Simulation summary

We ran vdW-DF2 on NO adsorbed on TiN(111), with a full layer of NH in the places of the next N (coverage 1.08 per nm², intact) (remark: an idealized termination; a bond of the surface opens) and found that its shortest adsorbate–surface N–Ti distance is 1.95 Å.